First-principles data

## a-InGaZnO₄ (cooling rate 3 K/ps), O atom (of those within 4 Å) whose 1s level changes most at an O vacancy (charge 0)
LAK with a full core hole on r2SCAN geometries results
remark: such values missed their lab check; a learned potential made the glass; some sites include a lasting rearrangement of the glass
centroid of the O K-edge absorption (over 528 to 548 eV, with 1 eV broadening, calibrated to ZnO's measured peak, mean over 16 sites): 538.51 eV
centroid of the O K-edge absorption (over 528 to 548 eV, with 1 eV broadening, calibrated to ZnO's measured peak, lowest of 16 sites): 537.94 eV
centroid of the O K-edge absorption (over 528 to 548 eV, with 1 eV broadening, calibrated to ZnO's measured peak, highest of 16 sites): 539.07 eV
scatter (1σ) of the centroid of the O K-edge absorption (over 16 sites): 0.31 eV
centroid of the O K-edge absorption (over 528 to 548 eV, with 1 eV broadening, calibrated to ZnO's measured peak, mean over the 3 sites where it's bonded to 2 Ga and 2 Zn): 538.34 eV
centroid of the O K-edge absorption (over 528 to 548 eV, with 1 eV broadening, calibrated to ZnO's measured peak, mean over the 5 sites where it's bonded to 1 In, 1 Ga and 1 Zn): 538.64 eV